First-principles data

Calculations on Cd2YBiO4Br2 (Pm) with DFT-PBEsol (remark: doubtful: the cell and its end members may not have kept one structure) yield a formation energy referenced to the P21/m phases of CdBiO2Br and CdYO2Br of 8.230 meV atom⁻¹.